initially clean amorphous HfO2 with 0.8 O atoms per nm² replaced by S, cell area 1.20 nm² by r²SCAN+rVV10 (remark: from a provisional projection; one patch of a glass that a learned potential made) → mean ICOHP per S–Hf bond, added S with 3 Hf neighbours -3.57 eV, ICOBI-derived mean bond order of S–Hf bonds formed by added S having 3 Hf in the first coordination shell 0.63